Simulation summary

* (OH + H)/Si(100)-(2×1) (one pair per dimer, all OH on one side of the row), C atom (in C4H8O; bonded to 2 H and 2 C; one of 2 alike) of reacted butanal (inserted into a surface Si-Si bond), adsorbed at an areal density of 0.85/nm²: r²SCAN on r²SCAN+rVV10 geometries (remark: other products may be lower) Bader charge of C (ground state) 0.05 e, Bader charge of C (with the core hole, counting its charge) -1.08 e, adsorbate's gain of Bader electrons with the core hole (which overstates the charge transfer) 0.16, range of the initial-state C 1s shifts over the like atoms (highest less lowest) 0.16 eV
* amorphous Al₂O₃ sandwiched between two Pt(111) electrodes, Pt atom (bonded to 9 Pt at 2.70 to 2.92 Å; in the electrode's outer plane) in a stack: r²SCAN ΔSCF (remark: atoms' shifts narrowly missed their lab check; one small model of the interface) core-level Pt 4f binding-energy shift (relative to the mean line inside the electrode) -0.44 eV
* diamond-cubic Ge in Fd-3m, N on Ge's site, at the measured lattice, charge 0, spin 1/2, about C3v symmetry, nucleus: Ge with 4 Ge at 2.45 to 2.48 Å, 4.21 Å from the atom with the most spin, mean of 3 alike: DD-PBE0 on HSE06 geometries (remark: probably depends on the cell's size; sensitive to the k-mesh; rough, as it's sensitive to the k-mesh; the isotropic part lacks core polarization) isotropic ⁷³Ge hyperfine coupling a -1.35 MHz, axial ⁷³Ge hyperfine coupling b (A∥ = a + 2b) -0.43 MHz
* amorphous Si3N4 with 4.3 NH2 and 4.3 NH per nm², reaction [C5H7O2]* + Hf(NMe2)4 → NMe2* + [C5H7O2]Hf(NMe2)3 (Hf(NMe2)4 = tetrakis(dimethylamido)hafnium) at a full inhibitor layer of acetylacetone (enol) (bound by Hacac + NH2* → C5H7O2* + NH3; 3.4 per nm²), 1.16 nm² cell, gas at 10 Pa: transition-state theory on optB88-vdW//r²SCAN+rVV10 (remark: not checked against measurements; from a constrained structure, not a true saddle; its edge-sharing tetrahedra may be unusually reactive; one patch of a glass that a learned potential made; other bonds change too; the slab has a lower form; with estimated vibrations) Arrhenius activation energy of the reaction from the adsorbed state (250 °C) 5.54 eV, log10 of the rate constant of the reaction from the adsorbed state in s⁻¹ (250 °C) -40.3, log10 of the reaction probability per collision (250 °C) -53.2
* NH adsorbed at the bare (110) facet of RuAl, molecular adsorbate, areal density 1.00 nm⁻²: r²SCAN+rVV10 shortest bond from adsorbate N to surface Ru 2.02 Å, shortest bond from adsorbate N to surface Al 1.87 Å, largest change in N-H bond length on adsorption -0.024 Å
* IGZO in No. 10, substitutional Ag impurity at the Ga site, no cation disorder, net spin moment per supercell 1 μB in charge state +1 and 0 μB in charge state 0: HSE06 transition level above valence band (+1/0) 0.29 eV, transition level below conduction band (+1/0) 2.73 eV
* a-In–Ga–Zn–O with cation ratio In:Ga:Zn = 1:3:2, O atom (bonded to 1 In and 2 Ga; 2.18 Å from the defect) at interstitial H (charge +1; as a hydroxyl; nearest metals Ga at 2.4 Å, Zn at 2.5 Å, Ga at 2.9 Å, In at 3.0 Å and In at 3.0 Å): r2SCAN (remark: not checked against measurements; a learned potential made the glass; without the cell's charged background, about 0.2 eV higher per unit of positive charge; with the core hole its sign may differ) initial-state O 1s binding-energy shift (relative to its element's mean in the defect-free film) 0.44 eV, initial-state O 1s binding-energy shift (relative to the same atom without the defect) 0.28 eV
* a-In–Ga–Zn–O with cation ratio In:Ga:Zn = 2:2:1, Ga atom (bonded to 5 O; 3.76 Å from the defect) at interstitial H (charge -1; as H on metal; nearest metals Ga at 1.5 Å, Ga at 2.5 Å, In at 2.6 Å, In at 3.0 Å and In at 3.1 Å): HSE06 on r²SCAN geometries (remark: such values missed their lab check; a learned potential made the glass; usually not the lowest form at this charge; includes a lasting rearrangement of the glass) quadrupole coupling C_Q of ⁷¹Ga -21.6 MHz
* intergranular N in hcp Ru (Σ7 (0001) twist boundary), 0.75 at/nm² of solute: PBEsol (remark: the same calculation in r2SCAN missed its lab check) segregation energy from its most stable site in bulk Ru (negative if bound) (most stable site) -1.51 eV
* surface step CH₃CH(CH)NC(CH₃)O* + O* → CH₃CH(C)NC(CH₃)O* + OH* on the (0001) face of cobalt: r²SCAN+rVV10//rev-vdW-DF2 (remark: not checked against measurements) reaction energy (each species adsorbed separately) 0.20 eV
* bare Mo(110), isopropanol adsorbed, 1.12 nm² cell: transition-state theory on r²SCAN+rVV10 Arrhenius activation energy of molecular desorption (250 °C) 1.12 eV, log10 of the prefactor of molecular desorption in s⁻¹ (250 °C) 16.8, log10 of the rate constant of molecular desorption in s⁻¹ (150 °C) 3.5, log10 of the rate constant of molecular desorption in s⁻¹ (250 °C) 6.1, log10 of the rate constant of molecular desorption in s⁻¹ (350 °C) 7.8, log10 of the rate constant of molecular desorption in s⁻¹ (450 °C) 9.0
* Hf5ZnSb3 in P63/mcm, r2SCAN structure: r²SCAN + SOC + Boltzmann transport with a constant mean free path (remark: not checked against measurements) transverse orbital magnetoresistance Δρ/ρ (averaged over three axes, with field times mean free path at 100 T nm) 3.1 %, transverse orbital magnetoresistance Δρ/ρ (averaged over three axes, with field times mean free path at 1000 T nm) 53 %, longitudinal orbital magnetoresistance Δρ/ρ (averaged over three axes, with field times mean free path at 100 T nm) 1.2 %, longitudinal orbital magnetoresistance Δρ/ρ (averaged over three axes, with field times mean free path at 1000 T nm) 16 %